Simulation summary

With BLYP, we obtain for barium terbium niobium oxide (Ba2TbNbO6) in I4/m (remark: 4f levels left out) a theoretical minimum direct band gap of 3.08 eV.

With CAM-B3LYP, we obtain for NaIn(TeO3)2 in Pbca (at the r2SCAN geometry) a theoretical minimum direct band gap of 7.37 eV.

With G₀W₀@HSE06, we obtain for Ba6Al4(B6O13)(B6O14)(BO3)2 in P-1 (on the r2SCAN structure) a theoretical minimum direct band gap of 8.04 eV.

With BLYP, we obtain for Cs2SnP2Se6 in P2_1/c a theoretical minimum direct band gap of 1.74 eV. When it is measured, the band gap is 2.06 eV (monoclinic).

Calculations on CsSbS2 in P21/c (on the r2SCAN+rVV10 structure) with HSE yield a theoretical minimum direct band gap of 2.79 eV.

Calculations on silver palladium oxide (Ag2PdO2) in Immm (at the r2SCAN geometry) with mBJ yield a theoretical minimum direct band gap of 1.90 eV.

Calculations on samarium bismuth tungsten oxide (SmBiW2O9) in Pnma (at the r2SCAN geometry) with PBE0 (remark: 4f levels left out) yield a theoretical minimum direct band gap of 5.24 eV.

Calculations on hexagonal YAlO3 in P63/mmc (on the r2SCAN structure) with G₀W₀@r²SCAN yield a theoretical minimum direct band gap of 6.58 eV.

With SCAN, we obtain for cesium copper iodide (Cs3Cu2I5) in Pnma a theoretical minimum direct band gap of 2.84 eV. As measured, it has a band gap of 3.8 eV (single crystal).

With LC-ωPBE, we obtain for diamond cubic Si (at the r2SCAN geometry) a theoretical minimum direct band gap of 7.75 eV. As measured, Si (Fd-3m) has a smallest direct gap of 3.35 eV (crystalline silicon, E0' transition).

Calculations on KAg2SbS4 in I-42m (geometry optimized at the r²SCAN+rVV10 level) with TASK yield a theoretical minimum direct band gap of 1.62 eV.

With HSEsol, we obtain for potassium zinc tin selenide (K2ZnSn2Se6) in P4/ncc a theoretical minimum direct band gap of 2.59 eV.